First-principles data

Crystal & Symmetry & System & Theory & Remark & Result \\
\hline
gas-phase reaction V(iBu)4 → V(iBu)3 + iBu & - & - & a collision-limit estimate on ωB97M-V//PBE0-D3(BJ) & not checked against measurements & log10 of the upper-bound first-order rate constant (s⁻¹) in the high-pressure limit at 200 °C 0.2; log10 of the upper-bound first-order rate constant (s⁻¹) in the high-pressure limit at 300 °C 3.8; log10 of the upper-bound first-order rate constant (s⁻¹) in the high-pressure limit at 400 °C 6.2 \\
NH₂/NH-terminated β-Si₃N₄(0001) (6.0 and 6.0 nm⁻², respectively) & - & etch step (*N)2(*NH)Si(NH2) + HF(g) → (*N)(*NH)SiF(NH2) + *NH (HF breaking the Si-N back bond (to *N)), in-plane supercell area: 1.50 nm2 & transition-state theory on HSE06-D3(BJ)//r²SCAN+rVV10 & r2SCAN+rVV10 missed its lab check on barriers; a higher saddle may lie on the way & log10 of the pseudo-first-order rate constant in s⁻¹ per free site, from the gas at 1 Torr and 250 °C -10.7; log10 of the pseudo-first-order rate constant in s⁻¹ per free site, from the gas at 1 Torr and 600 °C -5.4; log10 of the rate constant (s⁻¹) from the adsorbed state at 25 °C -22.1; log10 of the rate constant (s⁻¹) from the adsorbed state at 250 °C -7.3; log10 of the rate constant (s⁻¹) from the adsorbed state at 600 °C 0.6 \\
clean (100) surface of TiN & - & Zr atom (bonded to 4 Cl, and to N of the surface) of intact adsorbed ZrCl4, adsorption density 0.86 nm⁻² & PBEsol ΔSCF on r²SCAN+rVV10 geometries & its lab check passed, but had no case like this; its calibration, in a metal, may not carry over; less sure for a transition metal in a compound & Zr 3d5/2 core-level binding energy relative to EF (calibrated against one experimental peak) 180.28 eV \\
an intermediate of the gas-phase reaction MoOCl4 + Si(OSiH3)3 → MoCl4 + Si(O)(OSiH3)3 & - & doublet, with both the old and the new bonds; second reactant: a molecular model of an E′ centre, which is a threefold Si with an unpaired electron; surface modeled: silica & r²SCAN-D4//ωB97X-D3(BJ) & not checked against measurements & H_rel (298 K, separated reactants as zero) -306.4 kJ mol⁻¹ \\
substitutional F on the O site in amorphous Ga-Zn-O (Ga:Zn = 5:1) & - & O site, d(Ga–O) = 1.85, 1.86, 1.96 Å in the defect-free cell, EF = E_CBM, chemical potentials from ½F₂ and ½O₂ & HISS & a learned potential made the glass; not checked against measurements; one site in one model; may include the glass's own relaxation & E_form, charge state +1 0.73 eV; E_form, charge state -1 0.38 eV \\
gas-phase dissociative ionization e⁻ + AlMe(CF3) → AlMe + CF3⁺ + 2 e⁻ & - & - & B2GP-PLYP-D3(BJ)//ωB97X-D3(BJ) & not checked against measurements & thermodynamic energy threshold E_thr at 0 K 10.92 eV \\
elementary step Al(N(CH₃)₂)2(Me-amd)* → Al(N(CH₃)₂)2* + Me-amd* on the mixed Al/Co termination of CoAl(110) & - & Me-amd: N,N'-dimethylacetamidinate & RPBE//rev-vdW-DF2 & the program warned about an electronic state; the reactant is unbound in this method, so this means little & activation energy from the adsorbed reactant 0.36 eV \\
TiF₄ adsorbate on Al₃Ti(110), Al-terminated & - & - & optB88-vdW//rev-vdW-DF2 & the same calculation in rev-vdW-DF2 missed its lab check & surface binding energy of the adsorbate, Eb (negative if bound) -2.48 eV; formation energy (reference species: Ti(s), HF(g), H₂(g)) -8.46 eV \\
gaseous InF(OH)2 & - & name: fluorodihydroxoindium & binary-encounter-Bethe (BEB) theory on Hartree-Fock orbitals with an ωB97M-V threshold & not checked against measurements & total EI cross section (100 eV) 7.94 Å²; total EI cross section (200 eV) 7.18 Å²; total EI cross section (500 eV) 4.72 Å²; total EI cross section (1000 eV) 3.01 Å² \\
Ta2C & P-3m1 & H migration by the interstitial mechanism, at the highest saddle for diffusion within the (001) plane, H next to 3 Ta & r2SCAN meta-GGA & - & QTAIM atomic charge q(H) -0.69 e; volume of the H atom's Bader basin 4.7 Å³ \\
GeF₂⁺ + F + 2e⁻ channel in electron ionization of gaseous GeF₃ & - & - & B2GP-PLYP-D3(BJ)//ωB97X-D3(BJ) & not checked against measurements & thermodynamic energy threshold E_thr at 0 K 14.36 eV \\
an interstitial O2 molecule in amorphous In-Ga oxide (In:Ga = 1:2) & - & at a site beside a void where it rests at charge 0 as a triplet O2 molecule, with O bonded to In at 2.61 Å, and O bonded to no metal & DD-PBE0 & a learned potential made the glass; not checked against measurements, and a related check on crystals missed; one site in one model & effective Hubbard correlation energy U of the defect 0.17 eV \\
monoclinic (P21/c) ZrO2 with Sc on 9.38% of the cation sites and V on 9.38% of the cation sites & - & stress-free, one quasi-random Zr26Sc3V3O64 cell & DFT (PBEsol) & - & εr^S (static, mean) 24.0; minimum principal static dielectric constant (clamped, constant strain) 18.4; ε2^S (static, ε1^S ≤ ε2^S ≤ ε3^S, principal values) 25.2; largest principal static dielectric constant at fixed strain 28.4 \\
Heusler AlScPd₂ & - & - & HSE06 hybrid DFT & not checked against measurements; the lattice has imaginary phonons at 295 K in one or more functionals & resistivity–mean free path product, constant-λ approximation 9.51 ×10⁻¹⁶ Ω m² \\
an isolated pair of neutral Na and La atoms & - & lowest electronic state found, classical scattering by the repulsive part of the potential, by centre-of-mass energy & scalar-relativistic PBE0 & not checked against measurements & momentum transfer cross-section σmt at a collision energy of 100 eV 3.92 Å²; momentum transfer cross-section σmt at a collision energy of 300 eV 2.21 Å²; momentum transfer cross-section σmt at a collision energy of 1000 eV 1.12 Å²; momentum transfer cross-section σmt at a collision energy of 3000 eV 0.527 Å² \\
slab model of the orthorhombic Pca21 Hf₀.₅Zr₀.₅O₂ (001) surface (free-standing, 6 cation layers) & - & in-plane cell relaxed, areas from the as-cut cell, no adsorbates, polar axis along [001], Hf and Zr on alternating planes, faces identified by the as-cut polarization & r²SCAN+rVV10 & not checked against measurements; the film left that phase as it relaxed, and what it became depends on the search & average bond length in cation layer 1 from the positive polar surface 2.069 Å; average bond length in cation layer 2 from the positive polar surface 2.112 Å; average bond length in cation layer 3 from the positive polar surface 2.121 Å; average bond length in cation layer 4 from the positive polar surface 2.121 Å; average bond length in cation layer 5 from the positive polar surface 2.112 Å; average bond length in cation layer 6 from the positive polar surface 2.069 Å \\